Within r2SCAN+rVV10, tetragonal (P4mm) BaTiO3(001) sandwiched between short-circuited Ag(001) electrodes (16 cation planes thick, ending in TiO2 below and BaO above, fcc Ag strained to fit the film, abrupt single-domain model, polarized toward the top interface, at the interface that the polarization points away from) (remark: not checked against measurements) is found to have an areal density of contacts from the film's O to the electrode's Ag of 12.7 per nm², a shortest length of contacts from the film's O to the electrode's Ag of 2.33 Å, a mean length of contacts from the film's O to the electrode's Ag of 2.33 Å, an areal density of contacts from the film's Ti to the electrode's Ag of 25.4 per nm², a shortest length of contacts from the film's Ti to the electrode's Ag of 3.19 Å and a mean length of contacts from the film's Ti to the electrode's Ag of 3.19 Å.